Computed values

When the reaction 1/2 O2(g) → O(surface) on restructured form of adsorbate-free C54-TiSi2(001) after adsorbing 11.5 O per nm² (1.57 nm² surface cell) is calculated with r²SCAN+rVV10 (remark: not checked against measurements; a rebuilt layer, which a real surface needn't reach; r2SCAN+rVV10's magnetism here may be an artefact), the mean reaction energy (from zero up to this coverage) is -4.21 eV and the mean reaction energy (from 7.7 per nm² up to this coverage) is -4.18 eV.
When an O atom (bonded to 3 Ga; 3.48 Å from the defect) at an O vacancy holding two H (charge 0; as two H on metals; the missing O was bonded to 2 Ga and 1 Zn; nearest metals Ga at 1.8 Å, Ga at 2.4 Å, Zn at 2.6 Å, Ga at 3.0 Å and Ga at 3.6 Å) in amorphous In-Ga-Zn oxide (In:Ga:Zn = 1:4:1) is calculated with LAK on r²SCAN geometries (remark: such values missed their lab check; a learned potential made the glass; includes a lasting rearrangement of the glass), the quadrupole coupling C_Q of ¹⁷O is 5.03 MHz.
When the C-H pair (C_B–H_i) in cubic BN (F-43m) (charge -1, spin 1/2, about Cs symmetry, nucleus: B with 4 N at 1.53 to 1.57 Å, 2.21 Å from the atom with the most spin, mean of 2 alike) is calculated with DD-PBE0 on HSE06 geometries (remark: this charge is never the stable one), the isotropic ¹¹B hyperfine coupling a is 6.13 MHz, the axial ¹¹B hyperfine coupling b (A∥ = a + 2b) is 1.29 MHz, the quadrupole coupling eQVzz/h of ¹¹B is -0.23 MHz and the net spin on the atom (in its Voronoi cell) is 0.012 electrons.
When the reaction In(CH3)3(g) → In(CH3)2* + CH3* (dissociative adsorption; In(CH3)2 goes to the As atom and CH3 to the Ga atom) at two bonded surface atoms (bare Ga and bare As) on GaAs(110) surface without adsorbates (1.35 nm² surface cell) is calculated with rev-vdW-DF2//r²SCAN+rVV10 (remark: not checked against measurements), the adsorption energy before reaction (negative if bound) is -0.87 eV and the reaction energy (from the separated reactants to the product) is -1.49 eV.
We ran transition-state theory on rev-vdW-DF2//r²SCAN+rVV10 on the reaction PH2C(CH3)3(g) → PHC(CH3)3* + H* (dissociative adsorption) at facing atoms of two dimer rows (bare Si and bare Si) on clean Si(001)-(2×1) (2.36 nm² surface cell) (remark: r2SCAN+rVV10 missed its lab check on barriers; a state with two lone dangling bonds may have a lower, spin-polarized form) and found that its log10 of the rate constant of crossing the barrier in s⁻¹ (from the adsorbed state, 400 °C) is 10.3, its log10 of the rate constant of crossing the barrier in s⁻¹ (from the adsorbed state, 600 °C) is 10.9, its log10 of the rate constant of crossing the barrier in s⁻¹ (from the adsorbed state, 800 °C) is 11.3 and its log10 of the rate constant of crossing the barrier in s⁻¹ (from the adsorbed state, 1000 °C) is 11.6.
When Mn solute at the fcc Cu Σ3 (112)[1-10] STGB (substitutional solute on the Cu site, 3.19 atoms nm⁻²) is calculated with DFT (LDA), the magnetic moment of the Mn solute is 3.49 μB.
We ran r²SCAN+rVV10 on an isolated (0001)-oriented La2O3 film with 4 cation layers, taken from the hexagonal P-3m1 structure (2×2 slab supercell, top and bottom each binding 3 HF per 53 Å² cell, (hkl) in the 3.9 × 3.9 × 6.1 Å setting) (remark: not checked against measurements; the film left that phase as it relaxed, and what it became depends on the search; the phase may yet survive in DFT) and found that its mean cation Bader charge in cation layer 1 (counted from the surface, mean of both faces) is 2.16 e and its mean cation Bader charge in cation layer 2 (counted from the surface, mean of both faces) is 2.12 e.
When the carbon-depositing step CCHCHCC* → CCHCHC* + C* on mixed aluminum/ruthenium-terminated RuAl(110) is calculated with harmonic transition-state theory on optB88-vdW//rev-vdW-DF2 (remark: the same calculation in rev-vdW-DF2 missed its lab check on barriers), the log10 of the forward rate constant in s⁻¹ (200 °C) is -0.6, the log10 of the forward rate constant in s⁻¹ (300 °C) is 1.8, the log10 of the forward rate constant in s⁻¹ (400 °C) is 3.5 and the log10 of the backward rate constant in s⁻¹ (300 °C, per site at unit coverages) is 0.1.
When polar orthorhombic (Pca21) Hf0.25Zr0.75O2 with La on 12.5% of the cation sites and compensating vacancies on 3.12% of the O sites (stress-free, one quasi-random Zr21Hf7La4O62 cell) is calculated with DFT-PBEsol (remark: not checked against measurements; the polar phase is strongly distorted), the Hill bulk modulus is 189 GPa and the Hill shear modulus is 80 GPa.
We ran r²SCAN+rVV10 on a Si atom (in ClH2Si; bonded to 2 H and Cl, and to 3 Ta of the surface) of the adsorbed product of the step SiH2Cl2 → SiH2Cl* + Cl* on clean Ta(110) surface (surface coverage 0.81 nm⁻²) (remark: the product may have lower forms) and found that its shortest bond length Si-H is 1.65 Å, its longest bond length Si-H is 1.68 Å, its bond length Si-Cl is 2.05 Å, its shortest bond length Si-Ta (to the surface) is 2.56 Å, its longest bond length Si-Ta (to the surface) is 2.67 Å and its height above the adsorbate-free surface's top heavy atom is 1.9 Å.
When gaseous Ba(OH) (name: hydroxobarium) is calculated with binary-encounter-Bethe (BEB) theory on G0W0 levels//ωB97X-D3(BJ) (remark: not checked against measurements; too low, as an outer core shell is left out), the total electron-impact ionization cross section at 8 eV is 3.68 Å², the total electron-impact ionization cross section at 10 eV is 4.86 Å², the total electron-impact ionization cross section at 12 eV is 5.91 Å², the total electron-impact ionization cross section at 15 eV is 6.97 Å², the total electron-impact ionization cross section at 20 eV is 8.01 Å² and the total electron-impact ionization cross section at 30 eV is 8.68 Å².
We ran HSE06 ΔSCF on a Hf atom (bonded to 7 O at 2.01 to 2.37 Å; 4.6 Å from the defect's centre; 0.3 Å into the amorphous HfO2 from the interface) at interstitial H (charge +1; 1.3 Å into the amorphous HfO2 from the interface) in a stack of a-HfO2/a-SiO2 stack (remark: atoms' shifts narrowly missed their lab check; one small model of the interface; includes a wider rearrangement of the stack; the frozen core made Hf's shifts 21% too large in test molecules) and found that its core-level Hf 4f binding-energy shift (relative to the same atom without the defect) is 0.31 eV.